DFT results

Q: What does r2SCAN meta-GGA give for Sc3MgPd2 (space group P4/mmm)?
A: The mean Bader charge (Mg) is -0.24 e.

Q: What does r²SCAN with spin–orbit coupling give for La2CoIr3P4 (space group P-4m2)?
A: The magnetic anisotropy constant is 1.09 MJ/m³ and the magnetic anisotropy energy is 1.1 meV per magnetic atom.

Task: estimate the r²SCAN with spin–orbit coupling result for K2FeF5·H2O (space group C2/c).
Answer: magnetic anisotropy constant 0.023 MJ/m³ and magnetic anisotropy energy 0.022 meV per magnetic atom

Task: estimate the r2SCAN meta-GGA result for CeSnOS2 (space group P4/nmm).
Answer: electrons per atom (filled shells, Sn 5p) 1.4, band centre from the Fermi level (filled shells, Sn 5p) -3.82 eV, electrons per atom (filled shells, O 2p) 4.6, band centre from the Fermi level (filled shells, O 2p) -4.20 eV, electrons per atom (filled shells, S 3p) 4.6 and band centre from the Fermi level (filled shells, S 3p) -3.09 eV

Q: What does r²SCAN with HSE06 band edges give for an O self-interstitial in BiNbO4 (space group P-1) (optimal growth conditions for forming the defect) (remark: further charges may be stable)?
A: The formation energy with Fermi level in mid gap is 1.04 eV.

Q: What does r²SCAN+rVV10 with HSE06 band edges give for silicon nitride (10−10) (α-silicon nitride type) with a silver (111) overlayer?
A: The electron barrier is 4.03 eV.

Q: What does r²SCAN with HSE06 band edges give for H in an interstitial position in GeSi3O8 (space group P3221) (optimal growth conditions for forming the defect)?
A: The formation energy with Fermi level in mid gap is 1.21 eV.

Q: What does r²SCAN with spin–orbit coupling give for BaCaTe4 (space group P4/nbm) (remark: The undoped crystal's own electrons and holes change the coefficient by 10 μV/K or more up to 10¹⁹ per cm³ at 600 K and up to 10¹⁹ at 900 K, and the second set's often at heavier doping and lower temperature too. Those values, of which some even have their sign reversed, hang on the gap, and on giving electrons and holes the same relaxation time. r2SCAN usually makes a gap too narrow. HSE06 gives these bands a gap of 0.80 eV)?
A: The undoped Seebeck coefficient (300 K) is 23 μV/K.